First-principles data

HfSiO4 (F-43m)
functional: DFT-PBE
remark: doubtful
hole conductivity effective mass (directional harmonic mean): 1.998 m_0